Calculated properties

formula, symmetry, case, method, remark, result, experiment
tungsten triselenide (WSe3), P-421m, -, GGA-PBE, -, theoretical band gap 0.57 eV, -
Pt2TiSe4Te2, C2/m, -, GGA-PBEsol, -, mean distance from the Ti site to its 6 nearest neighbours 2.630 Å, -
gallium(II) sulfide (GaS), P-6m2, -, PBE+D3(BJ), -, theoretical smallest direct gap 1.545 eV, "GaS (P63/mmc): smallest direct gap 2.83 eV (single crystal, 298 K, peak position, possibly excitonic, reflection peak)"
VNb2TaO10, Pm, -, r²SCAN, doubtful, mean electron mass 2.72 electron masses, -
ZrAl2O5, Cmcm, strained +1.12% in shear between [100] and [001], mBJ, -, theoretical smallest direct gap 5.913 eV, -
Au2RbCs, Fm-3m, -, GGA-PBE, -, lattice constant a 8.594 Å; density 6.407 g/cm³; mean distance to the nearest neighbour 3.721 Å, -
MnCoP, P-62m, -, GGA-PBEsol, -, energy of formation -0.69 eV per atom, -
MoWS4, P-3m1, -, rev-vdW-DF2, -, energy of formation -1.00 eV per atom, -
Sn3Pb4Se7, R3m, -, MACE-MPA-0 (machine-learned potential), -, bulk modulus 45 GPa, -
GeSn3O8, Pmmm, -, MACE-MPA-0 (machine-learned potential), doubtful: it relaxed to a cell whose proportions differ from the given one's by over 8%, volume 10.6 Å³ per atom, -
Hf2PbSrO6, P4/mmm, -, HSE06@PBE, -, theoretical smallest direct gap 4.563 eV, -
Sn2AuCu2Ag, I4mm, -, PET-MAD-S 1.6 (machine-learned potential), without LO-TO splitting, top optical phonon 178 cm⁻¹, -